Crystal  Symmetry  System  Functional  Remark  Result
hexagonal CW  P6̄m2  Os diffusion by exchange with a vacancy, at a C lattice site with a paired C vacancy, rich limits bounded by the pure elements or by spontaneously forming vacancies, no competing compounds included  RPBE on r2SCAN geometries  the same calculation in r2SCAN missed its lab check; an upper bound; diffusion in real samples may be far faster  activation energy of diffusion with equilibrium vacancies (W-rich) 4.24 eV; activation energy of diffusion with equilibrium vacancies (C-rich) 4.65 eV
cubic AlRu  Pm3̄m  Ca diffusion by exchange with a vacancy, at an Al lattice site with a paired Al vacancy, rich limits bounded by the pure elements or by spontaneously forming vacancies, no competing compounds included  RPBE on r2SCAN geometries  the same calculation in r2SCAN missed its lab check; an upper bound; the vacancy wasn't relaxed in its final electronic state; diffusion in real samples may be far faster  activation energy of diffusion with equilibrium vacancies (Ru-rich) 4.97 eV; activation energy of diffusion with equilibrium vacancies (Al-rich) 6.24 eV
cubic CoSi₂  Fm3̄m  Os diffusion by exchange with a vacancy, at a Co lattice site with a paired Co vacancy, rich limits bounded by the pure elements or by spontaneously forming vacancies, no competing compounds included  optB86b-vdW on r2SCAN geometries  the same calculation in r2SCAN missed its lab check; an upper bound; diffusion in real samples may be far faster  activation energy of diffusion with equilibrium vacancies (Co-rich) 4.07 eV; activation energy of diffusion with equilibrium vacancies (Si-rich) 2.72 eV
orthorhombic Si₂Ti  Cmcm  Ge diffusion by exchange with a vacancy, on the Si site, paired with a V_Si, axes a < c < b, rich limits from the pure elements or spontaneous vacancy formation, competing phases ignored  r2SCAN meta-GGA  this method missed its lab check; diffusion in real samples may be far faster  activation energy of diffusion with equilibrium vacancies (Ti-rich) 0.86 eV; activation energy of diffusion with equilibrium vacancies (Si-rich) 1.57 eV
hexagonal C₂SiTi₃  P6₃/mmc  Ga diffusion by exchange with a vacancy, substituting for Si, as a complex with a vacant Si site  PBEsol on r2SCAN geometries  the same calculation in r2SCAN missed its lab check; diffusion in real samples may be far faster  activation energy of diffusion with equilibrium vacancies (against bulk Si) 3.39 eV
RhAl  Pm-3m  Na migration by the vacancy mechanism, on Rh's site, paired with a vacancy of Rh, rich limits set by the pure elements or spontaneous vacancies, ignoring other compounds  RPBE on r2SCAN geometries  the same calculation in r2SCAN missed its lab check; an upper bound; diffusion in real samples may be far faster  activation energy of diffusion with equilibrium vacancies (Rh-rich) 4.60 eV; activation energy of diffusion with equilibrium vacancies (Al-rich) 3.01 eV
ZrB2  P6/mmm  Sn migration by the vacancy mechanism, on Zr's site, paired with a vacancy of Zr, rich limits set by the pure elements or spontaneous vacancies, ignoring other compounds  PBEsol on r2SCAN geometries  the same calculation in r2SCAN missed its lab check; may not be converged with the cell's size; diffusion in real samples may be far faster  activation energy of diffusion with equilibrium vacancies (Zr-rich) 10.49 eV; activation energy of diffusion with equilibrium vacancies (B-rich) 7.25 eV
hexagonal NNb  P6̄m2  Mn diffusion by exchange with a vacancy, at a Nb lattice site with a paired Nb vacancy, rich limits bounded by the pure elements or by spontaneously forming vacancies, no competing compounds included  r2SCAN meta-GGA  this method missed its lab check; diffusion in real samples may be far faster  activation energy of diffusion with equilibrium vacancies (Nb-rich) 6.02 eV; activation energy of diffusion with equilibrium vacancies (N-rich) 3.37 eV